Relaxed structures from a DFT study of Sn on Si's site at the threading edge (a-type) dislocation in SiC (P63mc)

They can include metastable forms and reference structures, such as a clean host or a free molecule. Learned potentials proposed many of the starting structures, and made any amorphous part.

The defect in the dipole's cell (C240Si239Sn), relaxed in r2SCAN:
480
Lattice="13.9724 -16.1839 0.0157 16.7774 16.1839 -0.0009 0 0 10.0766" pbc="T T T"
Si 3.011 -3.269 0.005
Si 8.905 -3.334 0.008
Si 11.852 -3.201 0.008
Si 9.942 -0.526 0.008
Si 12.95 -0.446 0.009
Si 16.001 -0.383 0.016
Si 23.312 -0.302 0.043
Si 4.047 2.112 0.009
Si 7.642 2.097 0.023
Si 10.839 2.241 0.005
Si 19.791 2.595 0.01
Si 9.004 4.912 0.002
Si 18.171 5.135 0.005
Si 21.179 5.196 0.007
Si 4.809 -0.772 0.076
Si 7.114 -0.805 0.111
Si 19.123 -0.25 0.104
C 5.96 -3.472 1.849
C 14.844 -13.964 1.897
C 10.426 -11.255 1.888
C 13.495 -11.274 1.896
C 16.628 -11.308 1.907
C 9 -8.594 1.881
C 12.038 -8.607 1.891
C 15.118 -8.586 1.9
C 18.235 -8.561 1.906
C 21.332 -8.541 1.909
C 7.485 -6.011 1.875
C 10.506 -5.965 1.886
C 13.532 -5.906 1.895
C 16.621 -5.841 1.9
C 22.903 -5.764 1.904
C 19.764 -5.723 1.912
C 8.911 -3.37 1.883
C 3.026 -3.262 1.886
C 11.854 -3.226 1.896
C 14.886 -3.165 1.899
C 24.625 -3.092 1.897
C 18.022 -3.048 1.907
C 21.395 -2.945 1.892
C 7.304 -0.766 1.933
C 4.681 -0.678 1.926
C 1.841 -0.491 1.873
C 10.032 -0.548 1.887
C 12.962 -0.457 1.893
C 15.965 -0.39 1.902
C 26.545 -0.415 1.888
C 29.598 -0.443 1.894
C 23.454 -0.325 1.917
C 18.939 -0.122 1.914
C 4.102 2.102 1.896
C 7.497 2.056 1.904
C 10.767 2.211 1.896
C 13.869 2.299 1.888
C 25.485 2.299 1.879
C 28.513 2.25 1.889
C 16.839 2.407 1.874
C 22.592 2.499 1.877
C 19.704 2.611 1.863
C 5.817 4.817 1.893
C 8.973 4.884 1.902
C 12.097 4.972 1.894
C 15.15 5.04 1.886
C 24.198 5.031 1.869
C 18.142 5.125 1.88
C 21.174 5.142 1.879
C 22.724 7.649 1.876
C 10.469 7.667 1.893
C 13.561 7.696 1.888
C 16.606 7.725 1.884
C 19.648 7.698 1.88
C 21.202 10.217 1.874
C 18.178 10.334 1.882
C 12.06 10.378 1.886
C 15.139 10.378 1.884
C 16.822 13.033 1.885
C 13.77 13.06 1.883
Si 13.21 -14.859 2.524
Si 11.919 -12.163 2.523
Si 15.017 -12.182 2.522
Si 10.499 -9.495 2.523
Si 13.566 -9.494 2.525
Si 16.671 -9.49 2.526
Si 19.788 -9.507 2.526
Si 9.002 -6.861 2.522
Si 5.949 -6.819 2.521
Si 12.031 -6.84 2.524
Si 15.097 -6.784 2.525
Si 18.218 -6.708 2.527
Si 21.329 -6.68 2.531
Si 7.456 -4.296 2.514
Si 4.452 -4.249 2.514
Si 10.424 -4.216 2.522
Si 13.412 -4.121 2.524
Si 16.513 -4.031 2.526
Si 26.149 -4.017 2.528
Si 22.98 -3.944 2.544
Si 19.728 -3.841 2.541
Si 5.981 -1.771 2.51
Si 8.73 -1.627 2.52
Si 3.195 -1.501 2.533
Si 11.566 -1.441 2.521
Si 14.549 -1.376 2.516
Si 24.94 -1.319 2.526
Si 28.014 -1.348 2.526
Si 17.661 -1.249 2.512
Si 5.701 0.983 2.472
Si 9.275 1.171 2.506
Si 2.369 1.258 2.504
Si 12.429 1.318 2.515
Si 15.462 1.392 2.513
Si 23.926 1.444 2.536
Si 26.924 1.355 2.522
Si 18.384 1.54 2.494
Si 4.207 3.917 2.501
Si 7.415 3.894 2.501
Si 10.587 4.016 2.512
Si 13.675 4.09 2.517
Si 25.646 4.068 2.519
Si 16.689 4.168 2.515
Si 22.66 4.246 2.526
Si 19.664 4.314 2.537
Si 8.927 6.721 2.517
Si 12.034 6.774 2.518
Si 15.098 6.813 2.519
Si 24.235 6.764 2.52
Si 18.122 6.855 2.523
Si 21.18 6.854 2.523
Si 19.666 9.42 2.521
Si 10.485 9.486 2.517
Si 13.591 9.48 2.517
Si 16.64 9.477 2.52
Si 15.263 12.148 2.516
Si 18.272 12.082 2.52
Si 17.069 14.807 2.514
Si 21.918 -1.264 2.662
Si 21.102 1.834 2.661
C 5.96 -1.86 4.327
C 13.263 -14.865 4.423
C 11.943 -12.17 4.418
C 15.037 -12.185 4.422
C 10.508 -9.503 4.414
C 13.575 -9.5 4.42
C 16.678 -9.492 4.428
C 19.791 -9.522 4.435
C 9.006 -6.87 4.405
C 12.031 -6.852 4.415
C 5.946 -6.828 4.401
C 15.094 -6.791 4.425
C 18.219 -6.714 4.434
C 21.33 -6.693 4.438
C 4.447 -4.277 4.386
C 7.457 -4.327 4.39
C 10.42 -4.241 4.404
C 13.391 -4.136 4.419
C 16.495 -4.04 4.432
C 26.182 -4.036 4.427
C 19.738 -3.827 4.445
C 8.756 -1.704 4.4
C 3.241 -1.524 4.406
C 11.522 -1.469 4.415
C 14.491 -1.404 4.413
C 28.085 -1.363 4.418
C 17.583 -1.303 4.406
C 22.011 -1.295 4.407
C 25.039 -1.339 4.394
C 5.652 1.06 4.416
C 9.251 1.172 4.423
C 2.409 1.261 4.415
C 12.375 1.307 4.421
C 26.979 1.343 4.415
C 15.4 1.383 4.418
C 23.977 1.414 4.415
C 18.3 1.584 4.405
C 21.123 1.696 4.399
C 4.211 3.926 4.411
C 7.407 3.866 4.415
C 10.573 4.004 4.417
C 13.656 4.075 4.417
C 25.662 4.057 4.415
C 16.669 4.165 4.413
C 22.676 4.246 4.388
C 19.65 4.293 4.413
C 8.922 6.705 4.419
C 12.032 6.759 4.418
C 15.095 6.803 4.413
C 18.118 6.848 4.406
C 21.176 6.847 4.399
C 24.242 6.766 4.404
C 19.664 9.409 4.398
C 10.495 9.464 4.421
C 13.603 9.468 4.413
C 16.649 9.468 4.406
C 15.293 12.135 4.407
C 18.292 12.071 4.399
C 17.128 14.79 4.408
C 22.997 -3.986 4.453
Si 14.877 -13.97 5.045
Si 10.44 -11.265 5.043
Si 13.51 -11.283 5.042
Si 16.634 -11.313 5.04
Si 9.004 -8.6 5.043
Si 12.042 -8.617 5.043
Si 15.119 -8.594 5.043
Si 18.236 -8.572 5.045
Si 21.331 -8.554 5.048
Si 7.482 -6.03 5.041
Si 10.501 -5.981 5.043
Si 13.521 -5.918 5.044
Si 16.613 -5.851 5.046
Si 19.767 -5.735 5.045
Si 5.956 -3.519 5.045
Si 8.899 -3.425 5.048
Si 3.052 -3.278 5.034
Si 11.823 -3.244 5.043
Si 14.852 -3.18 5.044
Si 24.67 -3.106 5.042
Si 4.795 -0.697 5.001
Si 12.886 -0.469 5.05
Si 23.565 -0.386 4.987
Si 26.628 -0.431 5.041
Si 7.487 2.014 5.039
Si 4.104 2.114 5.022
Si 10.738 2.206 5.04
Si 28.552 2.239 5.044
Si 13.824 2.288 5.045
Si 25.521 2.282 5.047
Si 22.604 2.495 5.006
Si 19.722 2.558 5.048
Si 5.815 4.805 5.031
Si 8.963 4.862 5.029
Si 12.086 4.96 5.036
Si 15.136 5.034 5.042
Si 24.205 5.031 5.043
Si 18.138 5.118 5.048
Si 21.176 5.126 5.035
Si 10.473 7.65 5.035
Si 22.721 7.639 5.039
Si 13.564 7.687 5.037
Si 16.609 7.719 5.04
Si 19.648 7.691 5.039
Si 21.2 10.204 5.039
Si 18.19 10.327 5.036
Si 12.079 10.365 5.035
Si 15.156 10.37 5.036
Si 16.858 13.024 5.034
Si 13.812 13.051 5.03
Si 22.92 -5.789 5.053
Si 18.005 -3.068 5.053
Si 21.457 -2.941 5.064
Si 7.273 -1.027 5.099
Si 9.957 -0.564 5.064
Si 1.921 -0.501 5.055
Si 29.67 -0.453 5.051
Si 15.847 -0.376 5.053
Si 18.632 -0.047 5.123
Si 16.782 2.419 5.057
C 23.748 -0.493 6.841
C 22.623 2.667 6.838
C 14.867 -13.965 6.94
C 13.504 -11.27 6.932
C 16.627 -11.306 6.935
C 10.439 -11.25 6.929
C 9.01 -8.573 6.922
C 12.041 -8.598 6.93
C 15.117 -8.585 6.936
C 18.235 -8.575 6.944
C 21.332 -8.553 6.947
C 7.487 -5.997 6.915
C 10.498 -5.946 6.924
C 13.523 -5.898 6.934
C 16.617 -5.846 6.943
C 19.756 -5.743 6.946
C 5.956 -3.497 6.906
C 8.872 -3.352 6.914
C 3.045 -3.277 6.903
C 11.816 -3.22 6.926
C 14.86 -3.165 6.934
C 18.006 -3.068 6.947
C 24.64 -3.125 6.94
C 5.135 -0.782 6.875
C 6.772 -0.808 6.888
C 9.798 -0.551 6.941
C 2.045 -0.506 6.938
C 12.851 -0.466 6.934
C 29.7 -0.45 6.939
C 15.865 -0.408 6.931
C 26.649 -0.427 6.934
C 18.86 -0.299 6.909
C 4.106 2.116 6.926
C 7.577 2.089 6.937
C 10.783 2.228 6.936
C 28.544 2.247 6.933
C 13.858 2.297 6.936
C 25.515 2.291 6.932
C 16.839 2.381 6.938
C 19.708 2.613 6.916
C 5.827 4.796 6.932
C 8.988 4.897 6.924
C 12.102 4.982 6.929
C 15.153 5.038 6.929
C 18.141 5.14 6.923
C 24.216 5.069 6.922
C 21.165 5.199 6.904
C 10.47 7.673 6.931
C 13.568 7.698 6.927
C 16.608 7.734 6.922
C 19.641 7.724 6.914
C 22.725 7.675 6.914
C 21.199 10.227 6.912
C 18.183 10.344 6.915
C 12.069 10.372 6.928
C 15.15 10.384 6.923
C 16.855 13.034 6.917
C 13.795 13.058 6.919
C 22.888 -5.756 6.954
C 21.336 -2.89 6.962
Sn 22.233 0.703 7.432
Si 4.582 -2.491 7.545
Si 21.183 3.508 7.549
Si 15.39 13.961 7.55
Si 16.52 -13.109 7.568
Si 13.356 -13.048 7.565
Si 11.989 -10.371 7.563
Si 15.081 -10.389 7.564
Si 18.226 -10.43 7.566
Si 8.969 -10.308 7.563
Si 7.491 -7.712 7.561
Si 10.524 -7.701 7.563
Si 13.567 -7.691 7.564
Si 16.662 -7.669 7.565
Si 19.777 -7.612 7.567
Si 5.959 -5.18 7.562
Si 8.965 -5.097 7.566
Si 11.969 -5.005 7.563
Si 15.025 -4.966 7.564
Si 18.139 -4.887 7.566
Si 24.507 -4.9 7.565
Si 21.321 -4.784 7.57
Si 7.344 -2.547 7.568
Si 10.246 -2.331 7.564
Si 13.253 -2.256 7.563
Si 16.325 -2.197 7.566
Si 26.274 -2.203 7.56
Si 19.513 -2.066 7.566
Si 23.136 -2.142 7.556
Si 3.76 0.342 7.565
Si 8.084 0.337 7.586
Si 0.57 0.447 7.558
Si 11.219 0.452 7.571
Si 14.261 0.519 7.574
Si 25.198 0.51 7.56
Si 28.231 0.477 7.565
Si 17.217 0.619 7.588
Si 19.922 0.952 7.637
Si 5.834 2.927 7.569
Si 9.115 3.091 7.559
Si 12.263 3.194 7.563
Si 27.069 3.167 7.564
Si 15.295 3.269 7.571
Si 24.127 3.332 7.554
Si 18.222 3.419 7.571
Si 7.384 5.772 7.554
Si 10.514 5.857 7.556
Si 13.606 5.918 7.56
Si 16.627 5.988 7.564
Si 19.648 6.012 7.562
Si 22.714 5.962 7.559
Si 21.189 8.516 7.559
Si 8.905 8.586 7.557
Si 12.024 8.585 7.556
Si 15.094 8.616 7.558
Si 18.138 8.603 7.558
Si 19.73 11.163 7.555
Si 13.639 11.281 7.552
Si 16.706 11.267 7.554
Si 18.428 13.905 7.554
C 8.951 -10.311 9.444
C 7.492 -7.697 9.441
C 5.963 -5.15 9.434
C 8.982 -5.079 9.448
C 4.525 -2.476 9.428
C 7.402 -2.505 9.433
C 3.57 0.371 9.434
C 8.284 0.377 9.442
C 24.078 3.315 9.431
C 18.271 3.406 9.436
C 21.185 3.53 9.419
C 16.642 5.989 9.448
C 19.654 6.019 9.44
C 22.715 5.975 9.437
C 21.193 8.526 9.44
C 15.09 8.624 9.45
C 18.135 8.607 9.445
C 19.715 11.169 9.445
C 13.617 11.293 9.449
C 16.687 11.276 9.448
C 18.376 13.916 9.445
C 15.336 13.97 9.445
C 14.438 -15.723 9.457
C 16.49 -13.099 9.471
C 13.317 -13.038 9.46
C 11.974 -10.361 9.456
C 15.07 -10.38 9.465
C 18.226 -10.429 9.473
C 10.524 -7.695 9.451
C 13.569 -7.679 9.46
C 16.666 -7.661 9.467
C 19.776 -7.6 9.474
C 22.876 -7.59 9.475
C 11.985 -4.988 9.458
C 15.043 -4.949 9.462
C 18.151 -4.87 9.469
C 24.48 -4.87 9.466
C 21.316 -4.78 9.475
C 10.298 -2.306 9.453
C 13.308 -2.237 9.46
C 16.381 -2.177 9.466
C 26.212 -2.19 9.461
C 23.033 -2.093 9.464
C 19.573 -2.046 9.488
C 11.335 0.475 9.451
C 14.372 0.535 9.459
C 25.017 0.542 9.458
C 28.128 0.49 9.456
C 17.411 0.622 9.451
C 20.35 0.907 9.487
C 5.839 2.887 9.466
C 9.15 3.108 9.466
C 12.307 3.209 9.459
C 27.028 3.182 9.451
C 15.344 3.281 9.451
C 7.385 5.775 9.461
C 10.526 5.869 9.46
C 13.619 5.93 9.453
C 12.017 8.6 9.454
C 21.962 0.838 9.588
Si 14.813 -13.96 10.084
Si 13.481 -11.264 10.083
Si 16.609 -11.301 10.086
Si 10.415 -11.241 10.08
Si 8.997 -8.574 10.08
Si 12.034 -8.591 10.081
Si 15.112 -8.578 10.083
Si 18.233 -8.57 10.085
Si 21.332 -8.543 10.088
Si 7.486 -5.978 10.08
Si 10.505 -5.941 10.081
Si 13.533 -5.886 10.082
Si 16.626 -5.834 10.082
Si 19.757 -5.74 10.088
Si 22.887 -5.743 10.083
Si 5.956 -3.434 10.064
Si 14.897 -3.146 10.083
Si 24.582 -3.061 10.08
Si 18.04 -3.045 10.084
Si 21.328 -2.912 10.069
Si 1.907 -0.495 10.067
Si 26.498 -0.407 10.08
Si 29.597 -0.439 10.084
Si 13.918 2.312 10.08
Si 25.451 2.307 10.074
Si 28.486 2.255 10.08
Si 16.909 2.392 10.077
Si 22.544 2.527 10.083
Si 5.826 4.797 10.071
Si 12.122 4.996 10.078
Si 24.183 5.048 10.071
Si 15.174 5.051 10.079
Si 10.474 7.685 10.074
Si 13.567 7.713 10.076
Si 16.613 7.737 10.078
Si 19.648 7.729 10.081
Si 22.727 7.682 10.078
Si 21.202 10.246 10.078
Si 18.172 10.347 10.077
Si 12.049 10.4 10.071
Si 15.135 10.395 10.074
Si 16.813 13.047 10.075
Si 13.75 13.077 10.069

The defect in the dipole's cell (C240Si239Sn), relaxed in r2SCAN:
480
Lattice="13.9724 -16.1839 0.0157 16.7774 16.1839 -0.0009 0 0 10.0766" pbc="T T T"
Si 19.756 -5.748 0.012
Si 3.008 -3.269 0.006
Si 8.906 -3.331 0.008
Si 11.855 -3.2 0.008
Si 9.947 -0.524 0.008
Si 12.96 -0.446 0.007
Si 16.023 -0.385 0.014
Si 26.497 -0.404 0.013
Si 23.343 -0.292 0.023
Si 4.048 2.109 0.01
Si 7.645 2.098 0.023
Si 10.844 2.242 0.004
Si 9.006 4.912 0.002
Si 18.171 5.14 0.007
Si 21.193 5.207 0.014
Si 19.651 7.728 0.004
Si 16.809 13.047 0.001
Si 4.807 -0.772 0.076
Si 7.113 -0.803 0.111
Si 19.175 -0.275 0.097
C 5.959 -3.471 1.85
C 22.624 2.507 1.838
C 14.845 -13.965 1.899
C 10.431 -11.25 1.887
C 13.498 -11.275 1.896
C 16.629 -11.312 1.907
C 9.003 -8.59 1.881
C 12.041 -8.606 1.891
C 15.118 -8.591 1.899
C 18.235 -8.568 1.907
C 21.332 -8.545 1.91
C 7.488 -6.006 1.875
C 10.507 -5.963 1.886
C 13.533 -5.907 1.895
C 16.62 -5.851 1.899
C 22.9 -5.766 1.907
C 19.762 -5.733 1.912
C 8.911 -3.365 1.884
C 3.023 -3.263 1.888
C 11.855 -3.226 1.896
C 14.888 -3.17 1.899
C 18.021 -3.067 1.903
C 24.611 -3.08 1.909
C 21.386 -2.957 1.895
C 7.299 -0.761 1.936
C 4.677 -0.68 1.926
C 1.835 -0.492 1.876
C 10.033 -0.546 1.886
C 12.966 -0.457 1.892
C 15.973 -0.396 1.902
C 26.526 -0.412 1.902
C 29.588 -0.443 1.898
C 23.42 -0.31 1.906
C 18.958 -0.158 1.902
C 4.105 2.098 1.896
C 7.5 2.057 1.904
C 10.769 2.213 1.894
C 13.869 2.299 1.883
C 25.497 2.307 1.876
C 28.518 2.252 1.89
C 16.836 2.399 1.867
C 19.705 2.598 1.878
C 5.818 4.814 1.894
C 8.974 4.884 1.902
C 12.099 4.973 1.892
C 15.152 5.04 1.883
C 24.203 5.037 1.871
C 18.136 5.135 1.87
C 21.189 5.152 1.874
C 10.469 7.668 1.893
C 13.559 7.7 1.888
C 16.603 7.729 1.882
C 19.649 7.699 1.882
C 22.729 7.655 1.875
C 21.201 10.219 1.875
C 18.176 10.335 1.884
C 12.053 10.386 1.89
C 15.134 10.383 1.886
C 16.816 13.034 1.887
C 13.761 13.064 1.888
Si 13.212 -14.859 2.527
Si 11.922 -12.161 2.524
Si 15.019 -12.184 2.523
Si 10.502 -9.491 2.523
Si 13.567 -9.496 2.525
Si 16.672 -9.495 2.526
Si 19.789 -9.512 2.527
Si 9.004 -6.857 2.522
Si 5.951 -6.813 2.521
Si 12.032 -6.839 2.524
Si 15.096 -6.79 2.525
Si 18.216 -6.717 2.528
Si 21.328 -6.685 2.533
Si 7.457 -4.292 2.515
Si 4.45 -4.247 2.515
Si 10.424 -4.213 2.522
Si 13.413 -4.122 2.524
Si 16.511 -4.044 2.525
Si 26.137 -4.007 2.536
Si 19.724 -3.856 2.541
Si 5.978 -1.771 2.511
Si 8.729 -1.622 2.521
Si 3.191 -1.502 2.534
Si 11.568 -1.44 2.521
Si 14.554 -1.38 2.515
Si 17.667 -1.272 2.506
Si 24.902 -1.305 2.547
Si 27.999 -1.345 2.533
Si 5.708 0.979 2.472
Si 9.277 1.174 2.505
Si 2.37 1.256 2.506
Si 12.429 1.319 2.513
Si 15.458 1.388 2.512
Si 23.94 1.45 2.533
Si 26.929 1.359 2.526
Si 18.372 1.495 2.464
Si 4.209 3.914 2.501
Si 7.418 3.894 2.501
Si 10.589 4.017 2.511
Si 13.676 4.09 2.513
Si 25.653 4.074 2.518
Si 16.694 4.162 2.508
Si 22.667 4.24 2.52
Si 19.667 4.335 2.5
Si 8.928 6.72 2.517
Si 12.033 6.776 2.518
Si 15.097 6.814 2.517
Si 24.239 6.769 2.519
Si 18.118 6.862 2.524
Si 21.186 6.862 2.526
Si 19.665 9.422 2.522
Si 10.481 9.487 2.52
Si 13.585 9.486 2.518
Si 16.635 9.481 2.52
Si 18.267 12.083 2.522
Si 15.254 12.152 2.519
Si 17.061 14.807 2.517
Si 22.969 -3.944 2.551
Si 21.148 1.824 2.605
Si 21.885 -1.269 2.663
C 5.958 -1.859 4.327
C 18.162 1.43 4.34
C 21.297 1.527 4.298
C 19.657 4.453 4.342
C 13.268 -14.865 4.426
C 11.946 -12.169 4.419
C 15.038 -12.187 4.423
C 10.51 -9.5 4.414
C 13.574 -9.503 4.421
C 16.677 -9.498 4.428
C 19.791 -9.526 4.435
C 9.006 -6.869 4.405
C 12.03 -6.852 4.415
C 5.952 -6.815 4.401
C 15.089 -6.802 4.425
C 18.217 -6.725 4.435
C 21.329 -6.7 4.439
C 4.444 -4.273 4.387
C 7.459 -4.32 4.391
C 10.419 -4.24 4.405
C 13.39 -4.139 4.419
C 16.485 -4.067 4.43
C 26.163 -4.019 4.436
C 19.733 -3.849 4.445
C 8.753 -1.699 4.401
C 3.235 -1.524 4.408
C 11.522 -1.47 4.415
C 14.489 -1.411 4.412
C 17.566 -1.375 4.398
C 28.062 -1.357 4.426
C 21.986 -1.312 4.405
C 24.983 -1.31 4.43
C 5.655 1.058 4.417
C 9.249 1.174 4.423
C 2.411 1.26 4.417
C 12.363 1.306 4.419
C 26.997 1.347 4.418
C 15.363 1.378 4.418
C 24.034 1.42 4.409
C 4.213 3.922 4.411
C 7.409 3.865 4.415
C 10.574 4.005 4.416
C 13.655 4.076 4.414
C 25.671 4.064 4.412
C 16.677 4.155 4.408
C 22.674 4.219 4.399
C 8.922 6.704 4.42
C 12.03 6.762 4.417
C 15.092 6.805 4.412
C 24.242 6.765 4.404
C 18.102 6.874 4.407
C 21.195 6.875 4.403
C 19.663 9.415 4.4
C 10.491 9.466 4.423
C 13.594 9.476 4.416
C 16.639 9.481 4.407
C 15.281 12.144 4.411
C 18.286 12.074 4.401
C 17.117 14.792 4.412
C 22.986 -3.991 4.459
Si 14.879 -13.972 5.047
Si 10.445 -11.26 5.042
Si 13.512 -11.284 5.043
Si 16.635 -11.317 5.04
Si 9.005 -8.6 5.042
Si 12.043 -8.616 5.043
Si 15.118 -8.601 5.044
Si 18.236 -8.579 5.046
Si 21.331 -8.558 5.049
Si 7.486 -6.022 5.042
Si 10.501 -5.98 5.043
Si 13.521 -5.921 5.043
Si 16.607 -5.868 5.046
Si 19.765 -5.747 5.046
Si 5.955 -3.516 5.046
Si 8.899 -3.419 5.048
Si 3.048 -3.277 5.035
Si 11.823 -3.244 5.042
Si 14.852 -3.188 5.043
Si 4.791 -0.698 5.002
Si 12.887 -0.471 5.048
Si 15.845 -0.383 5.048
Si 26.601 -0.422 5.045
Si 23.492 -0.341 5.023
Si 7.489 2.014 5.039
Si 4.105 2.111 5.023
Si 10.736 2.207 5.039
Si 28.561 2.24 5.046
Si 13.808 2.288 5.044
Si 25.55 2.29 5.046
Si 16.756 2.397 5.049
Si 22.649 2.446 5.006
Si 5.817 4.801 5.031
Si 8.965 4.862 5.028
Si 12.086 4.962 5.035
Si 15.138 5.031 5.037
Si 24.207 5.027 5.038
Si 18.128 5.146 5.038
Si 21.198 5.157 5.028
Si 10.471 7.652 5.035
Si 13.56 7.692 5.037
Si 16.599 7.734 5.04
Si 19.649 7.696 5.039
Si 22.733 7.656 5.04
Si 21.2 10.207 5.04
Si 18.185 10.33 5.037
Si 12.067 10.377 5.038
Si 15.147 10.38 5.038
Si 16.849 13.026 5.037
Si 13.797 13.059 5.035
Si 22.915 -5.791 5.056
Si 17.997 -3.11 5.051
Si 24.643 -3.086 5.051
Si 21.444 -2.952 5.065
Si 7.269 -1.02 5.097
Si 9.958 -0.562 5.063
Si 1.914 -0.501 5.057
Si 29.656 -0.452 5.053
Si 18.596 -0.132 5.121
Sn 19.745 2.532 5.086
C 14.866 -13.967 6.942
C 13.505 -11.272 6.933
C 16.627 -11.31 6.936
C 10.441 -11.246 6.928
C 9.008 -8.576 6.921
C 12.042 -8.597 6.93
C 15.117 -8.59 6.937
C 18.235 -8.581 6.945
C 21.333 -8.555 6.948
C 7.488 -5.995 6.916
C 10.498 -5.946 6.924
C 13.524 -5.899 6.933
C 16.615 -5.855 6.943
C 19.754 -5.751 6.947
C 5.955 -3.496 6.907
C 3.041 -3.277 6.905
C 8.873 -3.349 6.914
C 11.818 -3.219 6.926
C 14.864 -3.167 6.933
C 18.006 -3.083 6.945
C 24.598 -3.067 6.949
C 5.132 -0.783 6.876
C 6.772 -0.807 6.889
C 2.035 -0.507 6.939
C 9.804 -0.549 6.94
C 12.865 -0.465 6.933
C 15.902 -0.407 6.927
C 26.6 -0.418 6.936
C 29.678 -0.449 6.941
C 18.931 -0.31 6.903
C 23.549 -0.336 6.911
C 4.106 2.114 6.926
C 7.58 2.089 6.937
C 10.787 2.229 6.935
C 28.544 2.248 6.936
C 13.863 2.297 6.934
C 25.524 2.303 6.93
C 16.859 2.374 6.932
C 22.621 2.546 6.883
C 5.829 4.794 6.933
C 8.991 4.898 6.924
C 12.105 4.985 6.927
C 15.158 5.038 6.924
C 18.155 5.121 6.921
C 24.209 5.058 6.915
C 21.179 5.17 6.903
C 10.469 7.677 6.931
C 13.563 7.707 6.927
C 16.608 7.735 6.922
C 19.646 7.714 6.914
C 22.727 7.676 6.915
C 21.198 10.227 6.913
C 18.181 10.342 6.917
C 12.053 10.396 6.932
C 15.143 10.39 6.925
C 16.846 13.036 6.92
C 13.777 13.068 6.925
C 22.883 -5.75 6.957
C 21.316 -2.891 6.966
C 19.734 2.568 7.141
Si 4.58 -2.491 7.546
Si 22.326 0.846 7.537
Si 24.13 3.324 7.547
Si 16.52 -13.111 7.569
Si 13.357 -13.049 7.567
Si 11.991 -10.369 7.563
Si 15.082 -10.392 7.565
Si 18.227 -10.434 7.567
Si 8.967 -10.312 7.561
Si 7.493 -7.709 7.563
Si 10.525 -7.702 7.563
Si 13.569 -7.691 7.564
Si 16.662 -7.676 7.566
Si 19.777 -7.617 7.568
Si 5.959 -5.18 7.563
Si 8.966 -5.094 7.567
Si 11.971 -5.005 7.562
Si 15.027 -4.969 7.564
Si 18.137 -4.898 7.567
Si 24.486 -4.867 7.57
Si 21.315 -4.786 7.573
Si 7.343 -2.545 7.569
Si 10.248 -2.329 7.564
Si 13.258 -2.257 7.562
Si 16.334 -2.203 7.563
Si 26.252 -2.19 7.567
Si 19.521 -2.091 7.558
Si 23.074 -2.081 7.568
Si 3.755 0.341 7.567
Si 8.086 0.338 7.587
Si 0.559 0.446 7.56
Si 11.228 0.454 7.57
Si 14.281 0.519 7.571
Si 25.155 0.536 7.563
Si 28.207 0.48 7.57
Si 17.27 0.615 7.589
Si 20.111 0.863 7.632
Si 5.836 2.925 7.569
Si 9.119 3.092 7.559
Si 12.268 3.196 7.563
Si 27.075 3.174 7.566
Si 15.304 3.266 7.564
Si 18.222 3.407 7.62
Si 21.216 3.49 7.604
Si 7.386 5.771 7.554
Si 10.517 5.86 7.556
Si 13.608 5.922 7.557
Si 16.635 5.984 7.559
Si 19.658 5.999 7.562
Si 22.718 5.961 7.556
Si 21.19 8.515 7.559
Si 8.904 8.589 7.559
Si 12.017 8.598 7.557
Si 15.092 8.62 7.559
Si 18.14 8.599 7.558
Si 19.728 11.163 7.557
Si 13.63 11.29 7.556
Si 16.701 11.268 7.556
Si 18.422 13.904 7.555
Si 15.378 13.962 7.554
C 8.958 -10.304 9.443
C 7.497 -7.692 9.441
C 5.963 -5.149 9.435
C 8.984 -5.075 9.449
C 4.523 -2.477 9.429
C 7.402 -2.503 9.434
C 3.566 0.369 9.435
C 8.286 0.377 9.442
C 22.05 0.862 9.44
C 15.351 3.281 9.443
C 24.106 3.332 9.418
C 16.644 5.991 9.441
C 19.661 6.016 9.441
C 22.724 5.982 9.432
C 21.195 8.527 9.441
C 18.136 8.606 9.445
C 19.714 11.169 9.446
C 16.685 11.277 9.45
C 18.372 13.915 9.447
C 15.33 13.97 9.449
C 14.433 -15.724 9.46
C 16.491 -13.102 9.472
C 13.321 -13.038 9.462
C 11.979 -10.359 9.456
C 15.072 -10.383 9.466
C 18.228 -10.434 9.473
C 10.527 -7.692 9.45
C 13.571 -7.679 9.46
C 16.667 -7.667 9.467
C 19.776 -7.606 9.475
C 22.876 -7.589 9.477
C 11.988 -4.986 9.457
C 15.045 -4.952 9.462
C 18.15 -4.881 9.469
C 24.473 -4.859 9.472
C 21.315 -4.785 9.478
C 10.301 -2.304 9.453
C 13.312 -2.238 9.459
C 16.388 -2.182 9.464
C 26.204 -2.184 9.469
C 19.579 -2.068 9.482
C 23.022 -2.085 9.475
C 11.343 0.476 9.451
C 14.387 0.534 9.457
C 28.124 0.49 9.462
C 17.444 0.617 9.452
C 25.03 0.551 9.462
C 20.423 0.873 9.493
C 5.841 2.884 9.467
C 9.153 3.108 9.466
C 12.311 3.211 9.458
C 27.04 3.187 9.45
C 18.274 3.408 9.472
C 21.212 3.537 9.457
C 7.387 5.773 9.461
C 10.528 5.871 9.459
C 13.621 5.933 9.452
C 12.015 8.606 9.455
C 15.089 8.627 9.45
C 13.612 11.298 9.452
Si 14.815 -13.962 10.086
Si 13.484 -11.265 10.083
Si 16.611 -11.304 10.087
Si 10.422 -11.236 10.08
Si 9.002 -8.569 10.079
Si 12.038 -8.589 10.081
Si 15.114 -8.582 10.083
Si 18.234 -8.575 10.085
Si 21.333 -8.546 10.088
Si 7.488 -5.973 10.081
Si 10.507 -5.938 10.081
Si 13.535 -5.887 10.081
Si 16.626 -5.842 10.081
Si 22.883 -5.743 10.086
Si 5.955 -3.433 10.064
Si 14.901 -3.147 10.082
Si 18.042 -3.057 10.082
Si 24.571 -3.053 10.088
Si 21.323 -2.92 10.075
Si 1.903 -0.496 10.069
Si 29.593 -0.44 10.088
Si 13.924 2.312 10.076
Si 25.467 2.317 10.073
Si 28.492 2.256 10.083
Si 16.912 2.386 10.079
Si 22.587 2.54 10.064
Si 19.812 2.572 10.082
Si 5.828 4.793 10.071
Si 12.124 4.997 10.077
Si 15.178 5.052 10.074
Si 24.193 5.058 10.07
Si 10.474 7.687 10.075
Si 13.566 7.717 10.075
Si 16.612 7.739 10.076
Si 22.732 7.687 10.077
Si 21.202 10.247 10.079
Si 18.171 10.347 10.078
Si 12.043 10.407 10.074
Si 15.131 10.398 10.076
Si 13.742 13.08 10.074
